Calculated properties

Formula; System; Theory; Remark; Result
gas-phase addition pathway from VOCl₃ + SiH₂Cl₂ to V(SiH₂ClO)Cl₄; -; ωB97X-D3(BJ); -; "Si-Cl distance (broken bond, in the product) 4.31 Å; Si-Cl Mayer bond order (broken bond, in the product) 0.00; V-Cl distance (new bond in the product) 2.16 Å; V-Cl Mayer bond order (new bond in the product) 1.17; Si-O distance (new bond in the product) 1.69 Å; Si-O Mayer bond order (new bond in the product) 0.88"
H-covered Si(001)-2×1; neutral Ga atom on Si's site, 2.36 nm² cell; r²SCAN+rVV10; a state is metallic, and so sensitive to the k-mesh; "change in the cell's outward dipole (with Ga in the second atomic layer, from the slab with Ga in the ninth atomic layer) -0.41 e Å; change in the cell's outward dipole (with Ga in the fourth atomic layer (between the dimer rows), from the slab with Ga in the ninth atomic layer) -0.31 e Å"
Co(0001) (clean surface); "surface Co atom (bonded to 9 Co, and to Ru of the adsorbate; 0.1 Å above the adsorbate-free surface's top heavy atom; one of 2 alike) beside intact adsorbed (benzene)(1,3-cyclohexadiene)ruthenium, coverage 1.19 per nm²"; PBEsol ΔSCF on r²SCAN+rVV10 geometries; "its lab check passed, but had no case like this; partly dissociated, with a bond stretched by over 18%; about the mean of a spin-split line"; core-level Co 2p3/2 binding-energy shift (relative to the substrate's own line) -0.14 eV
WF₆* dissociation to WF₅* + F* on the (112) face of Si-terminated tetragonal WSi₂ carrying 3.2 N(CH₃)₂ per nm²; 1.24 nm² cell; rev-vdW-DF2; "this method missed its lab check on clean surfaces' barriers; the clean surface's value is doubtful; it binds differently on the clean surface"; energy of the transition state less that on the clean surface, both relative to the gas 0.18 eV
amorphous In-Ga oxide (In:Ga = 2:1); "O atom (bonded to 2 In and 1 Ga; 3.13 Å from the defect) at an O vacancy (charge +2; the missing O was bonded to 3 Ga; nearest metals Ga at 2.2 Å, Ga at 2.5 Å, Ga at 2.6 Å, Ga at 2.8 Å and Ga at 3.1 Å)"; r²SCAN; "not checked against measurements; a learned potential made the glass; the structure isn't a minimum in HSE06; without the cell's charged background, about 0.2 eV higher per unit of positive charge; with the core hole its sign may differ"; "initial-state O 1s binding-energy shift (relative to its element's mean in the defect-free film) -0.19 eV; initial-state O 1s binding-energy shift (relative to the same atom without the defect) 0.21 eV"
a free-standing (-111) film of 6 cation layers cut from monoclinic (P21/c) Hf0.5Zr0.5O2; Hf and Zr in alternate planes, with 2 H2O taken up on each face, doped with 1 La for Hf and 1 interstitial H per 44 Å² cell, dopants in the outermost cation layer at the face with the higher vacuum level before doping; r²SCAN on r²SCAN+rVV10 geometries; not checked against measurements; solution energy (taking up hexagonal La2O3 and H2O and giving off monoclinic HfO2) -0.627 eV per La
a-In–Ga–Zn–O with cation ratio In:Ga:Zn = 1:1:2; "Ga atom (bonded to 4 O and 1 H; to 4 O without the defect; 1.72 Å from the defect) at an O vacancy holding one H (charge -1; as H on metal; the missing O was bonded to 1 In, 1 Ga and 2 Zn; nearest metals In at 1.7 Å, Zn at 2.1 Å, Zn at 2.2 Å, Ga at 2.6 Å and Ga at 3.5 Å)"; LAK on r²SCAN geometries; "such values missed their lab check; a learned potential made the glass; metals trap two of the electrons, and in HSE06 such forms are almost never as stable as charge +1"; quadrupole coupling C_Q of ⁷¹Ga -16.3 MHz
amorphous In-Zn-O with In:Zn = 2:1; "O atom (neighbours In at 2.12 Å (which has 5 O), In at 2.13 Å (5 O), In at 2.42 Å (5 O), In at 2.49 Å (6 O); 2.44 Å from the defect) at an O vacancy (charge +2; the missing O was bonded to 4 In; nearest metals In at 2.4 Å, In at 2.4 Å, In at 2.7 Å, In at 2.9 Å and Zn at 3.6 Å), 1 eV broadening, energy scale calibrated to ZnO's measured peak"; r²SCAN with half a core hole; "not checked against measurements; a learned potential made the glass"; "peak cross-section of the O K-edge absorption (1st of 3 peaks) 1.11 Mb; peak cross-section of the O K-edge absorption (2nd of 3 peaks) 0.83 Mb; peak cross-section of the O K-edge absorption (3rd of 3 peaks) 0.42 Mb"